DFT results

According to r²SCAN+rVV10, Mo(CO)6 adsorbed on a full inhibitor layer of 1,2,4-triazole (bound by triazole + OH* → C2H2N3* + H2O; 2.7 per nm²), less one molecule per cell, on amorphous Al2O3 with 7.2 OH per nm² (1.11 nm² cell) (remark: not checked against measurements; one patch of a glass that a learned potential made; the slab has a lower form) has a molecular adsorption energy (negative if bound) of -0.65 eV.
According to CCSD(T)//ωB97X-D3(BJ), the gas-phase dissociative ionization e⁻ + BMe2(PH3) → BMe2⁺ + PH3 + 2 e⁻ (remark: not checked against measurements) has a thermochemical threshold energy at 0 K of 6.95 eV.
At the HSE06+D3(BJ)//r²SCAN+rVV10 level, a single Co adatom on 4H-SiC(0001), with one H on each top Si atom (remark: the same calculation in r2SCAN+rVV10 missed its lab check on metal adatoms) shows an adsorption energy from the free atom (negative if bound) of -1.581 eV.
At the rev-vdW-DF2 level, the reaction CHCHCHCHCHC* → CHCHCCHCHC* + H* on Si-terminated C49-TiSi2(021) (axes a < c < b) (remark: the barrier may be far too high, as the path may not begin at the reactant's lowest pose) shows a C-H distance in the transition state (breaking bond) of 1.57 Å, a magnitude of the transition state's imaginary frequency (rigid slab) of 922 cm-1, a net Bader charge on the adsorbate in the transition state of -3.04 e and a zero-point correction to the forward barrier of -0.16 eV.
At the HSE06 level, a Cu dopant on a Ti site in anatase titanium(IV) oxide (I41/amd, #141) (charge 0, spin 3/2, about C2v symmetry, nucleus: O with 2 Ti at 1.90 to 1.94 Å and 1 Cu at 1.99 Å, 1.99 Å from the atom with the most spin, mean of 2 alike) (remark: a lower, rearranged state exists) shows a principal ¹⁷O hyperfine value (smallest in size) of -14.3 MHz, a principal ¹⁷O hyperfine value (middle in size) of -15.5 MHz, a principal ¹⁷O hyperfine value (largest in size) of -34.3 MHz and a core-polarization part of the isotropic ¹⁷O hyperfine coupling of 5.74 MHz.
According to ωB97M-V//r²SCAN+rVV10, the reaction O-H* + HfCp2Cl2 → O-Hf(C5H5)Cl2* + CpH (HfCp2Cl2 = dichlorobis(cyclopentadienyl)hafnium) at a full inhibitor layer of (dimethylamino)trimethylsilane (bound by SiMe3(NMe2) + H* → SiC3H9* + C2H7N; 2.8 per nm²) on amorphous SiO2 with 4.1 OH per 100 Å² of surface (1.45 nm² cell) (remark: not checked against measurements; one patch of a glass that a learned potential made; the slab has a lower form) has a reaction energy (from the separated reactants to the separated products) of 0.66 eV.
According to r²SCAN+rVV10//rev-vdW-DF2, NbCl5* → NbCl4* + Cl* on the Si-terminated NbSi2(10-12) surface (remark: the same calculation in rev-vdW-DF2 missed its lab check; the surface itself rearranges; it probably has a faster way to split) has an activation barrier from the adsorbed reactant of 0.08 eV and an energy of the transition state relative to the gas-phase reactant of -2.57 eV.
According to RPBE//rev-vdW-DF2, the step in which adsorbed CHC(O)O and adsorbed O react to give adsorbed CC(O)O and adsorbed OH on Ir(211) has an activation barrier from the separately adsorbed reactants of 1.89 eV.
At the r²SCAN+rVV10//rev-vdW-DF2 level, the reaction Co(tmeda)Cl2* + SiCl3* → Co(tmeda)Cl* + SiCl4* on Co/Si-terminated CoSi(100) (tmeda: tetramethylethylenediamine) (remark: the same calculation in rev-vdW-DF2 missed its lab check; the energy of spin polarization is rev-vdW-DF2's; the saddle has no imaginary mode on a rigid slab; may be too high, as its change with spin is borrowed; the barrier may be far too high, as the path may not begin at the reactant's lowest pose; the slab's lower magnetic state isn't used) shows an activation barrier from the separately adsorbed reactants of 2.30 eV.
According to HSE06, the H interstitial in Al7BN8 (Cm, #8) (an ordered alloy) (remark: a lower state may be missing) has a highest stable charge of 1 e and a lowest stable charge of -1 e.
According to ωB97M-V//PBE0-D3(BJ), the gas-phase reaction SiH3(hmds) → SiH2 + SiMe3(NHSiMe3) (hmds: bis(trimethylsilyl)amido) (remark: not checked against measurements) has an activation enthalpy at 298 K (one step) of 295.6 kJ/mol, a Gibbs energy of activation at 298 K and 1 bar (one step) of 295 kJ/mol, a Gibbs energy of activation at 500 K and 1 bar (one step) of 295 kJ/mol and a Gibbs energy of activation at 700 K and 1 bar (one step) of 294 kJ/mol.
At the r2SCAN level, Pca2_1 HfO2:Y with 6.25% Y on the cation sublattice and 1.56% compensating plus 3.12% uncompensated V_O on the O sublattice (stress-free, one quasi-random Hf30Y2O61 cell, uniform polarization reversal with oxygen crossing the cation planes, through Pbcm) (remark: the same calculation in r2SCAN+rVV10 missed its lab check; an electronic state is unsure; real films switch at far lower fields) shows an intrinsic coercive field from the path's steepest slope (forward) of 19.3 MV/cm and an intrinsic coercive field from the path's steepest slope (backward) of 17.8 MV/cm.